r2SCAN+rVV10 run on borophosphosilicate glass (BPSG) with 3 B and 2 P atoms per 14 Si atoms (Si28B6P4O75 cell), one Cl2 molecule, at one cell's bottleneck, in a ring of 11 Si, 2 B, 1 P and 14 O atoms, centred 1.82 Å from the nearest atom of the undisturbed glass, closest contact Cl to O 2.68 Å (remark: not checked against measurements; the glass is a bond-switching model) finished: permeation energy barrier ΔE_perm (top of the easiest pathway through the glass, with the free gas as zero) = 1.04 eV, diffusion barrier (highest point on the lowest-barrier path through the glass, relative to the lowest-energy site) = 1.57 eV, change in the permeation barrier due to zero-point motion = 0.04 eV
PBE0-D3(BJ) on r2SCAN+rVV10 geometries run on amorphous SiO2 of low density, one CH4 molecule, at one cell's bottleneck, in a ring of 10 Si and 10 O atoms, centred 2.79 Å from the nearest atom of the undisturbed glass, closest contact H to O 2.42 Å (remark: not checked against measurements; the glass is a bond-switching model) finished: permeation energy barrier ΔE_perm (top of the easiest pathway through the glass, with the free gas as zero) = -0.03 eV, diffusion barrier (highest point on the lowest-barrier path through the glass, relative to the lowest-energy site) = 0.29 eV
r2SCAN on r2SCAN+rVV10 geometries run on porous organosilicate glass (SiCOH) with two methyl groups to three Si (modelled as Si27C18O45H54), one CO molecule, at one cell's bottleneck, centred 3.24 Å from the nearest atom of the undisturbed glass, closest contact C to H 2.95 Å (remark: not checked against measurements; the glass is a bond-switching model; what the saddle joins is unconfirmed; a lower path may be missing; the top is approximate, as no saddle converged) finished: permeation energy barrier ΔE_perm (top of the easiest pathway through the glass, with the free gas as zero) = -0.04 eV, diffusion barrier (highest point on the lowest-barrier path through the glass, relative to the lowest-energy site) = 0.05 eV
rev-vdW-DF2 on r2SCAN+rVV10 geometries run on amorphous SiOC (9 at.% C, no H, modeled as Si42C10O64), one HF molecule, at one cell's bottleneck, in a ring of 7 Si and 7 O atoms, centred 2.3 Å from the nearest atom of the undisturbed glass, closest contact H to O 1.57 Å (remark: not checked against measurements; the glass is a bond-switching model; for the intact gas, which may also react with the glass) finished: permeation energy barrier ΔE_perm (top of the easiest pathway through the glass, with the free gas as zero) = 0.07 eV, diffusion barrier (highest point on the lowest-barrier path through the glass, relative to the lowest-energy site) = 0.51 eV